According to rev-vdW-DF2, a bilayer of GaSe-type GaInS2 (S-In-Ga-S from the bottom) on HfSe2 in AbC AbbA stacking (site order bottom to top, uppercase = anion, coherently strained layers) (remark: not checked against measurements) has an electrostatic potential step (vacuum above minus below) of 313.0 mV, an interlayer shear mode of rigid layers of 15.5 cm-1 and an interlayer breathing mode of rigid layers of 27.9 cm-1.

At the PBEsol on r²SCAN geometries level, the recoil ejection of O from the surface of Si₀.₅Ge₀.₅(100)-(2×1):H, one H per dimer atom, with an added O areal density of 3.3 nm⁻² (O recoil perpendicular to and away from the surface, site 1.36 Å below the outermost atom, 2 O–Si surface bonds, cell area 1.22 nm², 0 K) (remark: not checked against measurements) shows a frozen-atom removal energy (to take neutral O far away with every atom frozen) of 8.87 eV.

At the HSE06 level, sulfur-site tin in galena (lead sulphide) (remark: a further charge may be stable; a lower state may be missing; this method missed its lab check) shows a lowest stable charge of -2 e.

According to PBEsol ΔSCF on r²SCAN+rVV10 geometries, a C atom (bonded to H, 2 C and Mg, and to Ta of the surface; C-C 1.42 to 1.43 Å, C-Mg 2.38 Å, C-surface Ta 2.81 Å) of intact adsorbed MgCp2 on uncovered, distorted (100) face of TaN in its cubic phase (at a coverage of 0.65/nm²) (remark: not checked against measurements; the thin slab distorts; the surface is metastable, as it has a lower form; partly dissociated, with a bond stretched by over 18%; the slab is probably too thin, so it may be 0.4 eV off) has a core-level C 1s binding-energy shift (relative to C bonded to H, 2 C and Mg in gaseous MgCp2, after adding the adsorbate-free surface's work function) of -1.50 eV.

At the HSE06 on r²SCAN geometries level, an In atom (bonded to 5 O at 2.00 to 2.39 Å) in amorphous In-Ga-Zn oxide (In:Ga:Zn = 1:4:1) (defect-free, quenched sample 3) (remark: such values missed their lab check, which had only other elements; a learned potential made the glass) shows a quadrupole coupling C_Q of ¹¹⁵In of -301 MHz.

At the r²SCAN+rVV10 level, a short-circuited SrVO₃(001)/wurtzite GaN(0001)/SrVO₃(001) capacitor with VO₂-terminated electrodes (8 cation planes thick, cubic perovskite SrVO3 strained to fit the film, abrupt single-domain model, planes counted from the interface that the polarization points away from) (remark: not checked against measurements; an electrode reconstructed) shows a density of states at the Fermi level in cation plane 1 of 0.024 per eV per cation, a density of states at the Fermi level in cation plane 2 of 0.0019 per eV per cation, a density of states at the Fermi level in cation plane 3 of 0.00028 per eV per cation, a density of states at the Fermi level in cation plane 4 of 8.6e-05 per eV per cation, a density of states at the Fermi level in cation plane 5 of 0.00017 per eV per cation and a density of states at the Fermi level in cation plane 6 of 0.00073 per eV per cation.

According to RPBE//rev-vdW-DF2, adsorbed O₂ on Ru(0001) with preadsorbed PF₃ at 2.9 per nm² (surface cell area 1.02 nm²) (remark: the same calculation in rev-vdW-DF2 missed its lab check on clean surfaces; an adsorbed state may be short-lived) has an adsorption energy (negative if bound) of -1.39 eV.

At the RPBE level, an individual Ir atom on the (111) surface of Au (remark: the same calculation in r2SCAN+rVV10 missed its lab check on metal adatoms; functionals disagree on its spin) shows an adsorption energy from the free atom (negative if bound) of -3.070 eV.

According to rev-vdW-DF2, an ordered monolayer of the silanetriol C11H27NO3Si (O-H* + R-Si(OH)3 → O-Si(OH)2R* + H2O, R = 11-aminoundecyl) on (0001) face of beta-Si₃N₄ covered with 6.0 OH and 6.0 NH per nm² (2 molecules/nm², 1 per cell) (remark: this kind of calculation missed its lab check; such changes were mostly too negative; the silanes aren't cross-linked) has a change in work function on coating (the step in the vacuum level, with no band bending) of -1.36 eV.

According to r2SCAN, Ag solute at the Σ9 (114)[11̄0] STGB in fcc Cu (sitting substitutionally on Cu positions, solute excess counted as 3.69 solute atoms per nm²) (remark: a lower structure may exist) has a shortest Ag-Ag distance of 2.53 Å, a shortest Ag-Cu distance of 2.66 Å, a Bader charge of the Ag solute of -0.05 e and an expansion normal to the boundary, relative to the clean one of 0.18 Å.

According to r2SCAN, W replacing Al at the Σ7 (321) symmetric tilt boundary about [1̄11] in CsCl-type RuAl (solute on the Al site 1.5 Å away from the interface plane, boundary area of 1.00 nm² per solute atom) (remark: not checked against measurements) has a segregation energy from a substitutional site in bulk RuAl (negative if bound) of 0.38 eV.

At the HISS level, C_i near the nitrided SiO₂/4H-SiC(112̄0) interface (0.9 Å into the amorphous SiO2 from interface 2, bonded to 1 N at charge +2, bonded to 1 H + 1 O + 2 Si at charge -2, Fermi level at the VBM of 4H-SiC, against graphite) (remark: one site in one model; includes a wider rearrangement of the stack; the defect moves or rebonds away from this site; not checked against measurements) shows a formation energy (charge -2) of 11.97 eV.

At the r2SCAN level, an In atom (with a share of the trapped electrons; neighbours O at 2.13, 2.20, 2.20 and 2.52 Å; nearest metal In at 2.96 Å; 4.1 Å from the defect) at an O vacancy holding one H (charge -1; as H on metal; the missing O was bonded to 1 In, 1 Ga and 1 Zn; nearest metals Ga at 1.8 Å, Zn at 2.5 Å, In at 2.6 Å, Zn at 3.0 Å and In at 3.5 Å) in amorphous indium gallium zinc oxide with an atomic ratio of In:Ga:Zn = 4:2:3 (remark: not checked against measurements; a learned potential made the glass; it may ionize in a larger cell; metals trap two of the electrons, and in HSE06 such forms are almost never as stable as charge +1; without the cell's charged background, about 0.2 eV higher per unit of positive charge; with the core hole its sign may differ) shows an initial-state In 1s binding-energy shift (relative to its element's mean in the defect-free film) of 0.12 eV and an initial-state In 1s binding-energy shift (relative to the same atom without the defect) of 0.33 eV.

According to r2SCAN, a Ga atom (bonded to 4 O; to 5 O without the defect; 2.05 Å from the defect) at an O vacancy (charge +2; the missing O was bonded to 3 Ga; nearest metals Ga at 1.8 Å, Ga at 2.0 Å, Ga at 2.3 Å, Ga at 2.5 Å and Ga at 3.2 Å) in a-In-Ga-O (cation ratio In:Ga = 1:5) (remark: such values missed their lab check; a learned potential made the glass; includes a lasting rearrangement of the glass; the sign means little, as η is near 1) has a quadrupole coupling C_Q of ⁷¹Ga of -21.9 MHz and a field-gradient asymmetry η of 0.96.

According to r2SCAN, beryllium on the gallium sublattice at the Sb-core 30° Shockley partial dislocation in gallium(III) antimonide (space group F4̄3m, No. 216) (Burgers vector 1/6⟨112⟩, line along ⟨110⟩, glide plane (111), core structure: glide set, with its core atoms paired along the line, one defect per 17.3 Å of line) has a distance from Be to its nearest atom (in the bulk, charge -1) of 2.48 Å and a Löwdin charge of Be (in the bulk, charge -1) of 1.29 e.

At the r2SCAN level, a Ga atom (bonded to 4 O; 3.63 Å from the defect) at interstitial H (charge -1; as a hydroxyl; nearest metals Zn at 2.4 Å, Ga at 2.4 Å, Zn at 2.5 Å, Zn at 2.6 Å and Ga at 2.6 Å) in amorphous indium gallium zinc oxide with an atomic ratio of In:Ga:Zn = 1:3:6 (remark: not checked against measurements; a learned potential made the glass; metals trap two of the electrons, and in HSE06 such forms are almost never as stable as charge +1; includes a lasting rearrangement of the glass; without the cell's charged background, about 0.2 eV higher per unit of positive charge; with the core hole its sign may differ) shows an initial-state Ga 1s binding-energy shift (relative to its element's mean in the defect-free film) of -0.07 eV and an initial-state Ga 1s binding-energy shift (relative to the same atom without the defect) of -0.03 eV.

At the harmonic transition-state theory on rev-vdW-DF2 level, cyclo[C(CH₂CH₃)(SiI)CHCHCHCH]* → (EtCp)* + SiI* on the Ni/Si-terminated NiSi(010) surface (axes b < a < c) (remark: this method missed its lab check on barriers) shows a log10 of the forward rate constant in s⁻¹ (200 °C) of 2.1, a log10 of the forward rate constant in s⁻¹ (300 °C) of 4.3, a log10 of the forward rate constant in s⁻¹ (400 °C) of 5.8 and a log10 of the backward rate constant in s⁻¹ (300 °C, per site at unit coverages) of 0.8.

At the DD-r²SCAN level, Co on Y's site in cubic Y2O3 (space group Ia-3) (on the Y site with 6 O neighbours at a mean 2.28 Å, net spin 3 μB at charge +1 and 4 μB at charge 0, in a metastable form at charge +1) (remark: the same atoms are lower as another defect) shows a mass-weighted displacement ΔQ between the charge states (+1/0) of 2.54 amu^½ Å and a largest displacement of an atom between the charge states (+1/0) of 0.31 Å.

At the r2SCAN level, a near-interfacial V_Si center in a Si₂N₂O-on-Si(001) stack (9.0 Å into Si from interface 2, 4-fold Si-coordinated site) (remark: one site in one model; a nearby site is lower; a lower state of another sort isn't counted; a broken-symmetry spin state; the same calculation in HSE06 missed its lab check) shows an effective correlation energy U (charge +1) of 0.19 eV.

According to optB88-vdW//rev-vdW-DF2, AlClI₂(ads) → AlI₂(ads) + Cl(ads) on Al-terminated NiAl(100) (remark: this method puts whole depositions too far uphill; an adsorbate has partly split) has a reaction energy (each species adsorbed separately) of -0.11 eV.

According to a mean-field microkinetic model on RPBE//rev-vdW-DF2 (worse than guessing on published processes), the Co/Si-terminated CoSi₂(110) surface dosed with Co(tmeda)Cl₂ and then Si₂H₆ during thermal ALD of CoSi₂ (doses: 10 Pa for 2 s then 100 Pa for 10 s, with 5 s purges, tmeda: tetramethylethylenediamine) (remark: this model missed its lab check; growth from the precursor alone may be false; the model has no sink for the precursor's carbon, so any that stays limits growth; some by-products' volatility is assumed; saturation is unsure, as dense layers rebuild the surface; no growth of CoSi2; that may be false, as this functional puts deposition too far uphill; not yet steady) has a net Co growth per cycle (100 °C) of 0.0056 atoms/nm² and a net Si growth per cycle (100 °C) of 0.011 atoms/nm².

According to r2SCAN, the hydrogen interstitial adjacent to selenium-site oxygen in 2H-tungsten(IV) selenide (2H structure, cell fixed at measured values, net charge 0, local symmetry C_3v) has a bond length O-H (at the defect, 72-site cell, one k-point) of 0.990 Å and a net spin moment of 1 μB.

According to LAK on r²SCAN geometries, an In atom (bonded to 5 O; to 4 O without the defect; 1.75 Å from the defect) at an O vacancy (charge +2; the missing O was bonded to 2 In and 1 Ga; nearest metals In at 1.7 Å, Ga at 2.1 Å, In at 2.5 Å, Ga at 2.8 Å and Zn at 3.0 Å) in amorphous In-Ga-Zn oxide (In:Ga:Zn = 2:3:1) (remark: such values missed their lab check, which had only other elements; a learned potential made the glass; includes a lasting rearrangement of the glass) has a quadrupole coupling C_Q of ¹¹⁵In of 114 MHz.

According to LAK on r²SCAN geometries, heavily doped GaAs (F-43m) with 3.12% substitution of As by Sn ([Sn] = 6.9×10²⁰ cm⁻³) (without spin-orbit coupling, periodic arrangement of neutral dopant atoms, undoped bulk r2SCAN cell dimensions) (remark: not checked against measurements) has a shift on doping of the lowest level into which the valence band edge splits of -0.518 eV, a spectral weight of the lowest level into which the valence band edge splits of 20 %, a shift on doping of the second-lowest level into which the valence band edge splits of 0.250 eV and a spectral weight of the second-lowest level into which the valence band edge splits of 78 %.

According to harmonic transition-state theory on rev-vdW-DF2, the reaction AlH(CH3)2* → AlH(CH3)* + CH3* on Al-terminated γ-TiAl(110) precovered with 4.4 N(CH3)2 per nm² (surface cell area 1.37 nm²) (remark: this method missed its lab check on clean surfaces' barriers; the layer rearranges into a higher form than its reference, and a lower one may exist; an adsorbed state may be short-lived; only an estimate, as no saddle converged; further bonds break past the saddle) has a log10 of the forward rate constant in s⁻¹ (200 °C) of 6.0, a log10 of the forward rate constant in s⁻¹ (300 °C) of 7.1 and a log10 of the forward rate constant in s⁻¹ (400 °C) of 7.8.

According to RPBE on rescaled rev-vdW-DF2 geometries, Nb on one N site 4.3 Å below the TiN(100) surface (Nb displaced from the lattice site after relaxation) (remark: the same calculation in rev-vdW-DF2 missed its lab check on pure metals) has a substitution energy (Nb taken from solid Nb, N returned to gaseous NH3 minus 3/2 H2) of 9.84 eV.

At the r²SCAN+rVV10 level, the reaction Ge-Se + HBr → Ge-Br + H-Se of one molecule with one Ge-Se bond in GeSe₂ with an amorphous structure (reactant complex, one representative bond of original length 2.65 Å between the attacked Ge (bound to 3 Se) and the leaving Se (bound to 3 Ge, at 97° and 105° to the bond)) (remark: a learned potential made the glass) shows a Bader charge of the attacked Ge of 0.67 e, a Bader charge of the leaving Se of -0.54 e, a Bader charge of the molecule's Br of -0.20 e and a Bader charge of the transferred H of 0.16 e.

According to r²SCAN+rVV10, the etch step (*Si)Si(OH)3 + H2O2(g) → *Si(OH) + Si(OH)4(g) (H2O2 breaking the last Si-Si back bond; once the site has reacted with 2 H2O) on H-terminated Si(110) (one H per surface Si atom) (1.25 nm² surface cell) (remark: not checked against measurements; may include the relief of strain in an etched pit) has a reaction energy (from the separated reactants to the separated products) of -6.64 eV, a reaction energy (from the separated reactants to the adsorbed products, before desorption) of -7.31 eV and a desorption energy of the gaseous product of 0.67 eV.

According to PBEsol on r²SCAN geometries, Zr on Ni's site in Ni3Si (space group Pm-3m) (rich limits set by the pure elements or spontaneous vacancies, ignoring other compounds) (remark: not checked against measurements) has a solution energy (Ni-rich, Zr from bulk Zr) of 1.06 eV and a solution energy (Si-rich, Zr from bulk Zr) of 0.36 eV.

According to HSE06//r²SCAN+rVV10, hydroxylated MgO(111), with 13.1 bridging OH per nm², after replacing 9.8 OH per nm² by Br (0.92 nm² cell) (remark: a rebuilt layer, which a real surface needn't reach) has a shift of the vacuum level from the unmodified surface (against the potential deep in the slab) of 4.39 eV.

According to HSE06 on r²SCAN geometries, silicon dioxide (space group P4₂/mnm, No. 136) (rutile-type structure, uniaxial tension along [100], other stresses relaxed) (remark: the same calculation in r2SCAN missed its lab check; in r2SCAN an instability sets in before the peak) has an ideal tensile strength (estimated at r2SCAN's peak strain) of 35.7 GPa.

According to r²SCAN with HSE06 band edges, the silver interstitial in alpha-calcium difluoride (chemical potentials referenced to the elemental phases) (remark: a lower state may be missing; not checked against measurements) has a formation energy with Fermi level in mid gap of 3.08 eV and a most stable charge with Fermi level in mid gap of 1 e.